DFT results

compound; space group; functional; film's extinction coefficient k at 365 nm; film's refractive index n at 365 nm
CrTiTaO₆; P4₂nm, tetragonal; r2SCAN+U with the gap of HSE06, with independent particles; 0.00; 2.58
Pm₆BiO₁₂; R3̄, rhombohedral; r2SCAN, with independent particles; 0.34; 2.17
Cu₃AsSeS₃; Cm, monoclinic; r2SCAN, with independent particles; 1.63; 2.62
CaFe4B4; P42/n; r2SCAN, with independent particles; 2.53; 2.57